Within DFT (r2SCAN), an O atom (bonded to 3 In; 3.58 Å from the defect) at an O vacancy (charge +2; the missing O was bonded to 2 In and 2 Ga; nearest metals Ga at 2.3 Å, In at 2.4 Å, Ga at 2.4 Å, In at 2.4 Å and Ga at 3.3 Å) in amorphous In-Ga oxide (In:Ga = 1:2) (remark: such values missed their lab check; a learned potential made the glass) is found to have a ¹⁷O NMR quadrupolar coupling parameter C_Q of 5.93 MHz and an asymmetry parameter of the nuclear quadrupole interaction of 0.43.
the wet-etch step in which HCl in water breaks the V-O bond of the V2O5 cluster model VO(OH)2-OVO(OH)2 (with 3 extra waters treated explicitly, 1 mol L⁻¹ preassembled etchant, metal first coordinates the incoming group) was studied in PBE0-D3(BJ)/SMD//B3LYP-D4 (remark: this method missed its lab check; includes the metal's uptake of water; the metal may hold too few waters; forms with a further bridge, which can be much lower, were left out), where its Gibbs free energy of the first transition state (V-Cl bond formation) relative to the separated reactants at 25 °C equals 44.6 kJ/mol, its Gibbs free energy of the first intermediate (bond intact, new non-water ligand on the metal) relative to the separated reactants at 25 °C equals -6.0 kJ/mol, its Gibbs free energy change from the isolated reactants to the second transition state (hydrogen transfer) at 25 °C equals 35.1 kJ/mol, its free energy of intermediate 2, with the bond unbroken and a new non-aqua ligand on the metal centre, relative to the isolated reactants at 25 °C equals 31.8 kJ/mol and its free energy of the third transition state (V-O bond breaking) with respect to the isolated reactants at 25 °C equals 49.1 kJ/mol.
Within rev-vdW-DF2, the reaction CH3C(C)CH* → CH3CC* + CH* on Al/Cu-terminated θ-CuAl2(101) (remark: this method missed its lab check) is found to have an activation energy (E_a) relative to the adsorbed reactant state of 1.57 eV.
Within rev-vdW-DF2, AlH(CH3)2 adsorbed on Al-terminated Al3Ta(110) precovered with 17.2 Al per nm² (1.4 nm² cell) is found to have a q_Bader(ads) of -0.23 e, a work-function difference between the surface with and without the adsorbate of 0.04 eV and a highest unscaled harmonic adsorbate frequency ω_max of 3005 cm-1.
Within hybrid DFT (HSE06), substitutional palladium on the zirconium site (PdZr) in monoclinic ZrO2 (P21/c) (charge -3, spin 1/2, about C1 symmetry, nucleus: O with 3 Zr at 2.06 to 2.20 Å and 1 Pd at 2.12 Å, 2.12 Å from the atom with the most spin) is found to have a Fermi contact hyperfine coupling a_iso of ¹⁷O of -35.0 MHz, a ¹⁷O anisotropic hfi parameter (A∥ − a)/2 of -5.73 MHz, a ¹⁷O quadrupole coupling constant of -1.03 MHz, a nuclear quadrupole coupling asymmetry η of 0.49, a spin density integrated over the atom's Voronoi cell of 0.035 electrons and a N_s↑ − N_s↓ in the atom's PAW sphere of 0.004 electrons.
A nickel–gallium defect pair (Ni_i–Ga_Si) in diamond cubic Si (charge 0, spin 1/2, about Cs symmetry, nucleus: Si with 4 Si at 2.34 to 2.36 Å, 4.47 Å from the atom with the most spin, mean of 2 alike) was studied in DD-PBE0 on HSE06 geometries, where its spin density integrated over the atom's Voronoi cell equals 0.021 electrons.
Within HSE06 on r2SCAN+rVV10 geometries, antipolar orthorhombic (Pbca) ZrO2 with Ca on 6.25% of the cation sites and compensating vacancies on 3.12% of the O sites (clamped to the polar phase's (111) plane at 0% biaxial strain, in its own lowest orientation, one quasi-random Zr30Ca2O62 cell) (remark: not checked against measurements) is found to have a calculated bandgap (counting any defect levels) of 5.10 eV.
Within DFT (PBEsol), F_i diffusion in rhombohedral AlLaO3 (R-3c) (path: the lowest for long-range travel within one plane, charge +1) (remark: rough, as the host's stress is far from linear; depends on the cell's size; a rival form or path lies close; not checked against measurements) is found to have a volume of migration, defined as +∂E_m/∂p of 1.0 Å3, a ∂E_m/∂ε_biax in the (001) plane, tensile strain positive of 46 meV/%, a minimum strain derivative of the migration barrier over orientations, uniaxial stress along [100] (tensile strain positive) of -115 meV/% and a maximum strain derivative of the migration barrier over orientations, uniaxial stress along [100] (tensile strain positive) of 72 meV/%.
An O atom (bonded to 3 In and 1 Zn; 2.76 Å from the defect) at interstitial H (charge -1; as a hydroxyl; nearest metals In at 2.6 Å, In at 2.8 Å, In at 2.8 Å, In at 2.8 Å and In at 2.8 Å) in amorphous In-Zn mixed oxide with a molar In-to-Zn ratio of 5:1 was studied in HSE06 on r2SCAN geometries (remark: such values missed their lab check; a learned potential made the glass; it may ionize in a larger cell; metals trap two of the electrons, and in HSE06 such forms are almost never as stable as charge +1; includes a lasting rearrangement of the glass), where its ¹⁷O NMR quadrupolar coupling parameter C_Q equals -2.46 MHz.
Within r2SCAN+rVV10, the reaction O-Si(OEt)3* + H2O → O-Si(OH)(OEt)2* + EtOH (co-reactant's ligand exchange; following O-H* + Si(OEt)4 → O-Si(OEt)3* + EtOH; the grafted Si is bonded to one O of the surface) on hydroxylated α-Al2O3(0001) surface with 15.3 nm⁻² of bridging OH (A_cell = 1.37 nm²) is found to have a saddle-point distance R(Si···O) of the bond formed in the reaction of 1.85 Å, a H-O distance at the transition state (a bond that the reaction forms, shorter of two) of 1.02 Å, a H-O distance at the transition state (a bond that the reaction forms, longer of two) of 2.41 Å, a transition-state O-H bond length, shorter of the two bonds broken of 0.98 Å, a transition-state O-H bond length, longer of the two bonds broken of 1.59 Å and a TS bond length of the scissile Si-O bond of 1.70 Å.
Within DFT (r2SCAN), diffusion of the interstitial B in bulk C54 TiSi2 (remark: this method missed its lab check) is found to have a barrier to migration of 1.71 eV.
Within ωB97M(2) with measured sublimation enthalpies and rev-vdW-DF2's formation energy of the solid, the reaction 2 Ti(C6H6)2(g) + 1/2 Si2Cl6(g) → TiSi(s) + TiCl3(g) + 2 C6H6(g) + 6 C2H2(g) (remark: the same calculation in ωB97M-V missed its lab check) is found to have a ΔH_298K for the reaction of 10.97 eV.
A surface Ti atom (bonded to 5 O, and to Cl of the adsorbate; 0.8 Å below the adsorbate-free surface's top heavy atom; one of 3 alike) beside intact adsorbed HfCl4 on clean anatase-TiO2(101) slab (surface concentration Γ = 0.86 nm⁻²) was studied in HSE06 ΔSCF on r2SCAN+rVV10 geometries (remark: its lab check passed, but had no case like this; its calibration, in a metal, may not carry over; less sure, as electrons probably drifted into a level that the hole pulls down; less sure for a transition metal in a compound), where its E_B(Ti 2p3/2) (adsorbate-free surface E_vac = 0, calibrated to one experimental line) equals 463.66 eV.
Rh(CH2CHCH2)2 adsorbed on Rh(100) was studied in RPBE//rev-vdW-DF2 (remark: the same calculation in rev-vdW-DF2 missed its lab check), where its formation energy referenced to solid Rh and gas-phase CH4 and H2 equals 6.41 eV.
Within DFT (r2SCAN), an In atom (bonded to 4 O; to 5 O without the defect; 2.75 Å from the defect) at an O vacancy (charge +2; the missing O was bonded to 1 In, 1 Ga and 1 Zn; nearest metals Zn at 2.5 Å, In at 2.8 Å, Ga at 2.9 Å, Ga at 3.2 Å and Zn at 3.3 Å) in amorphous In-Ga-Zn oxide (In:Ga:Zn = 1:2:1) (remark: not checked against measurements; a learned potential made the glass; without the cell's charged background, about 0.2 eV higher per unit of positive charge; with the core hole its sign may differ) is found to have an initial-state In 1s core-level shift (CLS) from the mean In binding energy in the defect-free film of 0.72 eV and a defect-induced initial-state shift in the In 1s binding energy of the same atom of 0.51 eV.
An F atom (bonded to Hf of the surface) of intact adsorbed SF4 on hydroxylated (-111) surface of monoclinic HfO2 with 2.3 terminal and 2.3 bridging OH groups per nm² (surface concentration Γ = 0.76 nm⁻²) was studied in r2SCAN on r2SCAN+rVV10 geometries (remark: partly dissociated, with a bond stretched by over 18%; at best metastable, as a reacted form is lower), where its ground-state Bader charge of F equals -0.70 e, its atoms-in-molecules (AIM) charge on F with the core vacancy present and its charge counted equals -0.01 e and its adsorbate's uptake of Bader electrons in response to core ionisation (overstates the charge transfer) equals 0.21.
the aqueous oxidation of the Si-H bond of Si(OH)-H on an edge of a ten-atom cage cut from silicon and capped with H, as on a (100) face (a cluster model of silicon) by H2O2 with F⁻ (3 more H2O in the explicit shell, preassociated etchant at 1 mol/L, alternative to the lowest route, oxidation via several elementary steps) was studied in ωB97M-V/SMD//B3LYP-D4 (remark: this method missed its lab check; probably too high, as this functional overestimates saddles with a long O-O bond), where its ΔG‡(25 °C, largest rise from reactants or any earlier minimum) equals 103.1 kJ/mol.
outward diffusion of O at the Si-terminated IrSi(011) surface (axes b < a < c, the most weakly bound atom of an adsorbed layer of 10.2 O atoms/nm² (8 per cell), with the others left on the surface, from its most stable site up to 2.15 Å deep to that on the surface) was studied in rev-vdW-DF2 (remark: not checked against measurements; the layer reconstructs the surface, and other reconstructions may be lower; a whole plane shifted sideways, so it may depend on the slab's size; the highest saddle may be that of a move along the surface; the saddle leads to a state with a displaced host atom), where its effective barrier for the overall process, ZPE not included equals 1.54 eV, its ΔE_ZPE (transition state minus initial state) equals -0.04 eV and its attempt frequency ν_0 (T = 300 °C) equals 8.6e+12 s⁻¹.
N on O's site next to interstitial Li in α-quartz SiO2 (P3221) (charge +1, spin 1/2, about C1 symmetry, nucleus: Si with 3 O at 1.59 to 1.64 Å, 1 N at 1.72 Å and 1 Li at 2.58 Å, 1.72 Å from the atom with the most spin) was studied in hybrid DFT (HSE06) (remark: the isotropic part lacks core polarization), where its weakest principal silicon-29 hyperfine coupling equals 34.3 MHz, its median-magnitude eigenvalue of A(²⁹Si) equals 35.6 MHz and its ²⁹Si A-tensor eigenvalue of greatest magnitude equals 36.8 MHz.
the reaction of HOCl with Ge(OH)(SiH3)3 in water to give HCl and Ge(OH)(SiH3)2(OSiH3) (1 M undissociated species in pure water, implicit solvent only) was studied in PBE0-D3(BJ)/SMD//B3LYP-D4 (remark: checked against only a few measurements), where its ΔG_rxn at 25 °C equals -334.2 kJ/mol.
A surface Ir atom (bonded to H and 9 Ir, and to Si of the adsorbate; 0.1 Å above the adsorbate-free surface's top heavy atom; one of 3 alike) beside the adsorbed product of the step SiH3* → SiH2* + H* (earlier: SiH4 dissociates at its bond to H) on pristine iridium (111) substrate (surface concentration Γ = 0.98 nm⁻²) was studied in r2SCAN on r2SCAN+rVV10 geometries (remark: one H had left the Si atom beforehand, which the equation doesn't show; the product may have lower forms), where its ground-state Bader charge of Ir equals -0.45 e, its atoms-in-molecules (AIM) charge on Ir with the core vacancy present and its charge counted equals -0.54 e and its spread of the Ir 4f7/2 initial-state shifts across like atoms (highest minus lowest) equals 0.18 eV.
the gas-phase oxidative addition Mo(EtCp)2 + CH3OH → MoH(CH3O)(EtCp)2 was studied in PBE0-D3(BJ)//ωB97X-D3(BJ) (remark: the same calculation in ωB97M-V missed its lab check on transition metals' reaction enthalpies), where its H(products) − H(reactants) at 298 K equals -96.9 kJ/mol.
Within r2SCAN ΔSCF on HSE06 geometries, an O atom (bonded to 1 H at 0.97 Å and 2 Al at 1.81 to 2.01 Å; bonded to the added H; 2.9 Å into the amorphous Al2O3 from the interface at the Ga face (0001) of GaN) at interstitial H (charge +1; 2.6 Å into the amorphous Al2O3 from the interface at the Ga face (0001) of GaN) in a stack of Al2O3/GaN(0001) stack (remark: atoms' shifts narrowly missed their lab check; one small model of the interface; the glass has partly ordered) is found to have an O 1s core-level shift (CLS) referenced to the same atom in the defect-free cell of 2.56 eV.
Within DFT (r2SCAN), an O atom (bonded to 1 In and 2 Ga; 2.54 Å from the defect) at interstitial H (charge -1; as a hydroxyl; nearest metals Ga at 2.5 Å, Ga at 2.5 Å, Ga at 2.6 Å, Ga at 2.6 Å and Ga at 3.0 Å) in amorphous In-Ga mixed oxide with a molar In-to-Ga ratio of 1:5 (remark: not checked against measurements; a learned potential made the glass; metals trap two of the electrons, and in HSE06 such forms are almost never as stable as charge +1; without the cell's charged background, about 0.2 eV higher per unit of positive charge; with the core hole its sign may differ) is found to have an initial-state O 1s core-level shift (CLS) from the mean O binding energy in the defect-free film of -0.07 eV and a defect-induced initial-state shift in the O 1s binding energy of the same atom of -0.35 eV.